Simulation summary

At the LC-ωPBE level, MgAg2F8 (I422) shows a computed Eg of 8.80 eV.
At the r2SCAN level, Eu4MgZn3Ge4 (Imm2) shows a density of states N(E) averaged over approximately EF ± 0.4 eV of 1.884 states/eV per atom, a spin polarization around the Fermi energy of 95.37 % and a maximum local spin moment of 6.497 μB.